Task: estimate the PET-OMat-S (machine-learned potential) result for PdNiGeSi (No. 11).
Answer: formation energy per atom -0.41 eV/atom

Q: What does SevenNet-0 (machine-learned potential) give for D019 NbCo₃?
A: The formation energy per atom is -0.17 eV/atom.
As measured, NbCo3 (phase not stated) has a formation enthalpy of -14.1 kcal/mol (298 K).

Q: What does PW91 give for WC-type niobium(III) nitride (remark: doubtful: it includes the strain energy of another functional's geometry)?
A: The formation energy per atom is -1.20 eV/atom.
As measured, NbN (phase not stated) has a formation enthalpy of -235.9 kJ/mol (298 K).

Task: estimate the DFT (PBEsol) result for NaTl-type LiCd (No. 227).
Answer: formation energy per atom -0.27 eV/atom

Task: estimate the DFT (PBE) result for CsCl-type CoFe.
Answer: formation energy per atom -0.06 eV/atom

Task: estimate the DFT (PBEsol) result for Ga₄P₂AsSb (No. 160).
Answer: formation energy per atom -0.26 eV/atom

Task: estimate the r2SCAN meta-GGA result for rock-salt LiCl (Fm-3m).
Answer: formation energy per atom -2.07 eV/atom
Experiment gives it a formation enthalpy of -405 kJ/mol (298 K).

Task: estimate the r2SCAN meta-GGA result for InGa₂AsSb₂ (No. 156) (remark: doubtful: it includes the strain energy of another functional's geometry).
Answer: formation energy per atom -0.23 eV/atom